Ge4SSe3 in P21 | HSE06@PBE | calculated smallest direct gap: 1.499 eV
orthorhombic intermetallic NiCdSn8 in C222 | DFT (LDA) (remark: doubtful: it includes the strain energy of another functional's geometry) | formation energy from the elements: -0.04 eV atom⁻¹
monoclinic magnesium cadmium zinc oxide MgCdZnO3 in Cm, +0.5% biaxial strain parallel to (001) | rSCAN | calculated band gap: 1.21 eV
cubic RbO4I in F-43m, at a pressure of 1.5 GPa | mBJ | calculated band gap: 4.45 eV
AlGaV2Se8 in C2 | PBE0+D3(BJ)-ATM | calculated band gap: 1.59 eV
tetragonal intermetallic RuNiAl2 in P4/mmm | DFT-PBEsol | cell volume per atom: 12.6 A^3/atom
FeGaO2Br2, sheet | DFT-HSE06 | magnetization M: 0.00 μ_B/atom
monoclinic scandium gallium aluminum oxide ScGa2AlO6 in Cm, at a pressure of 3 GPa | MACE-MPA-0 (machine-learned potential) | cell volume per atom: 10.4 A^3/atom
cubic platinum palladium silicide PtPdSi in F-43m | DFT-PBE | lattice parameter a: 5.739 Å | crystal density: 11.58 g/cm^3 | mean nearest-neighbour distance: 2.485 Å | shortest Pd–neighbor distance in the first coordination shell: 2.485 Å | longest Pd bond length in the first coordination shell: 2.485 Å
ThCr2Si2-type CeNi2As2 | DFT-PBEsol | calculated band gap: 0.00 eV
monoclinic MgH2TeO5 in C2/c | SevenNet-l3i5 (machine-learned potential) | arithmetic mean of the Voigt and Reuss shear moduli: 21.76 GPa | modulus of elasticity (Hill average): 54.94 GPa | νH: 0.262 | polycrystalline P-wave velocity: 4.406 km/s | vt (polycrystal): 2.502 km/s | Debye temperature derived from elastic moduli: 357.6 K
MgNiO2 in Fd-3m | DFT-PBE (remark: doubtful) | harmonic mean of the directional hole effective masses: 1.611 m₀
μ-phase Ta7Fe6, ferromagnetic | DFT-PBEsol | magnetization M: 0.56 μ_B/atom
tetragonal cobalt nickel silicide CoNiSi4 in P4/mmm, -1% biaxial strain parallel to (001) | DFT-PBEsol | strain perpendicular to the (001) plane: 1.137 %
tetragonal HfZrCN in P4/mmm | BLYP | formation energy from the elements: -1.41 eV atom⁻¹
hexagonal Zr2N2S in P63/mmc | DFT-r2SCAN (remark: without LO-TO splitting) | highest phonon wavenumber at q = 0 (without LO–TO splitting): 647 cm⁻¹
Pt2Pd3Ge2V3 in P3m1 | PET-OMat-S (machine-learned potential) | formation energy from the elements: -0.04 eV atom⁻¹
rhombohedral cesium bismuth fluoride CsBiF6 in R-3, +0.5% biaxial strain parallel to (0001) | DFT-PBE | strain energy Es: -0.178 meV/atom | direction-averaged in-plane stress σip (positive for tension): 0.127 GPa
orthorhombic lithium silver arsenide Li2AgAs in Cmcm | DFT-PBE | arithmetic mean of the Voigt and Reuss shear moduli: 13.99 GPa | modulus of elasticity (Hill average): 37.30 GPa | νH: 0.333 | polycrystalline P-wave velocity: 3.504 km/s | vt (polycrystal): 1.754 km/s | Debye temperature derived from elastic moduli: 223.7 K
orthorhombic Sn2SiGeO8 in Pmmm, -0.5% [100] uniaxial strain | DFT-PBEsol | electron effective mass m*: 0.22 m₀
cubic CsPbBr3, at a pressure of 1.5 GPa | DFT-PBEsol | lattice parameter a: 5.746 Å | crystal density: 5.075 g/cm^3 | mean nearest-neighbour distance: 3.111 Å | shortest Pb–neighbor distance in the first coordination shell: 2.873 Å | longest Pb bond length in the first coordination shell: 2.873 Å | volume change: -5.856 %; vs observed: CsPbBr3 (cubic perovskite, Pm-3m) at ambient pressure: a = 5.874 Å; CsPbBr3 (orthorhombic, Pnma) at ambient pressure: density = 4.87 g/cm³ (300 K)
monoclinic zinc cadmium tin oxide ZnCdSn2O6 in Cm, -0.75% [001] uniaxial strain | DFT-PBE | cell volume per atom: 14.1 A^3/atom
orthorhombic K2NiC2O6 in Fdd2 | PBE+U | formation energy from the elements: -1.91 eV atom⁻¹
monoclinic Al4N3F3 in C2, +2% biaxial strain parallel to (001) | DFT-PBE | electron effective mass m*: 0.33 m₀
trigonal Ba2NF in P-3m1, +3% biaxial strain parallel to (0001) | HSE06@PBE | calculated band gap: 2.31 eV
trigonal PbZn2SSe2 in P-3m1 | DFT-PBE | density of states within about 0.2 eV of the Fermi energy: 0.062 states/eV per atom
trigonal intermetallic CoAg2Al3 in P3m1, -2% [1-100] uniaxial strain | MACE-MPA-0 (machine-learned potential) | strain energy Es: 1.907 meV/atom | axial stress under uniaxial loading (tensile positive): -1.989 GPa
α-MgH2 in P42/mnm | PBE+D4 | arithmetic mean of the Voigt and Reuss shear moduli: 35.40 GPa | modulus of elasticity (Hill average): 84.79 GPa | c11: 68.08 GPa | c12: 33.12 GPa | c13: 25.08 GPa
trigonal cadmium bismuth telluride Cd2Bi2Te5 in P-3m1 | DFT (LDA) | c44: 7.97 GPa | νH: 0.339
tetragonal intermetallic WPt in P4/mmm, -4.5% strain along [110], no Poisson relaxation | PET-OMat-S (machine-learned potential) | strain energy Es: 40.56 meV/atom | axial stress under uniaxial loading (tensile positive): -19.50 GPa
InGaO3 in Cm | DFT-PBE | frequency of the lowest Γ-point optical mode (negative values denote imaginary frequencies): 44.90 cm⁻¹
Hf2TiN3 in C2/m | PET-OMAD-S (machine-learned potential) | cell volume per atom: 10.7 A^3/atom